Simulation summary

LaNiSb(111) surface in F-43m, no. 216, terminated by Sb over Ni, from the bulk band edges by HSE06 hybrid DFT => E_vac − E_VBM 5.37 eV
GaAl7N8 in Cm, (001) surface, ending in GaAlN2 over Al2N2, from the bulk band edges by HSE06 hybrid DFT => E_vac − E_VBM 6.68 eV
Ni(BF4)F(110) surface in C2/c, no. 15, terminated by F over B, F and F, from the bulk band edges by r2SCAN+U => E_vac − E_VBM 9.62 eV
Ba3Al2As4 in Pnma, (001) surface, ending in As over 2 Al, from the bulk band edges by HSE06 hybrid DFT => E_vac − E_VBM 5.04 eV
beta-HfMo2O8(001) surface in C2/c, no. 15, terminated by O over O and O, from the bulk band edges by r2SCAN meta-GGA => E_vac − E_VBM 8.43 eV
C13H13AgN4O3S(-111) surface in P-1, no. 2, terminated by half a layer of H over CH, from the bulk band edges by HSE06 hybrid DFT => E_vac − E_VBM 6.10 eV
Sr4MoO6(11-1) surface in C2/c, no. 15, terminated by Sr2O2 over Sr, from the bulk band edges by HSE06 hybrid DFT => E_vac − E_VBM 2.36 eV
Y3Au3Sb4(110) surface in I-43d, no. 220, terminated by half a layer of Sb over YAu, from the bulk band edges by HSE06 hybrid DFT => E_vac − E_VBM 5.07 eV
SrSiS3(100) surface in C2/m, no. 12, terminated by Sr over 2 S, from the bulk band edges by r2SCAN meta-GGA => E_vac − E_VBM 6.20 eV
SrAgAs(10-11) surface in P6_3/mmc, no. 194, terminated by half a layer of Sr over Ag, from the bulk band edges by HSE06 hybrid DFT => E_vac − E_VBM 2.50 eV
In2(CN2)3(10-11) surface in R-3c, no. 167, terminated by CN2 over InN, from the bulk band edges by r2SCAN meta-GGA => E_vac − E_VBM 7.17 eV
vendidaite (Al2(SO4)(OH)3Cl·6H2O), (31-1) surface, terminated by H (out of O2H3) over 2 H, half a layer of O, H, O2H2 (out of O2H3) and OH, from the bulk band edges by HSE06 hybrid DFT => E_vac − E_VBM 8.47 eV
LuCu2O4(101) surface in I4_1/a, no. 88, terminated by O over LuO, from the bulk band edges by r2SCAN meta-GGA => E_vac − E_VBM 5.18 eV
SrYBS4 in P21/m, (001) surface, ending in Sr over S, from the bulk band edges by r2SCAN meta-GGA => E_vac − E_VBM 3.32 eV
B2 CsCl(211) surface, terminated by half a layer of CsCl over CsCl, from the bulk band edges by r2SCAN+rVV10 => E_vac − E_VBM 6.03 eV [lab value: CsCl (Pm-3m): ionisation energy 7.71 eV (photoelectric threshold)]
BaLa2NiO5(011) surface in Immm, no. 71, terminated by half a layer of Ba over O, from the bulk band edges by HSE06 hybrid DFT => E_vac − E_VBM 3.60 eV
La2NiO3F2(110) surface in Cccm, no. 66, terminated by half a layer of Ni over F, from the bulk band edges by r2SCAN+U => E_vac − E_VBM 4.63 eV
DyFeO3(001) surface in Pnma, no. 62, terminated by 2 O over O, from the bulk band edges by r2SCAN+U (remark: 4f levels left out) => E_vac − E_VBM 5.96 eV
RbSbO2(010) surface in C2/c, no. 15, terminated by Rb over Sb, from the bulk band edges by HSE06 hybrid DFT => E_vac − E_VBM 4.27 eV
wurtz-stannite AgCd2GaSe4 in Pmn21, (110) surface, ending in Ag over Se, from the bulk band edges by HSE06 hybrid DFT => E_vac − E_VBM 6.10 eV
Pt2SnSe6(20-1) surface in C2/m, no. 12, terminated by Se over 2 Se, from the bulk band edges by r2SCAN+rVV10 => E_vac − E_VBM 5.46 eV
Sr2PdO3(110) surface in Immm, no. 71, terminated by Sr2PdO2 over O, from the bulk band edges by r2SCAN meta-GGA => E_vac − E_VBM 3.33 eV
Ba2YInSe5(100) surface in Cmc2_1, no. 36, terminated by half a layer of Ba2YInSe5 over Ba2YInSe5, from the bulk band edges by r2SCAN+rVV10 => E_vac − E_VBM 5.03 eV
NaBr·2H2O in P21/c, (010) surface, ending in H (out of HO) over O (out of HO) and H, from the bulk band edges by HSE06 hybrid DFT => E_vac − E_VBM 6.76 eV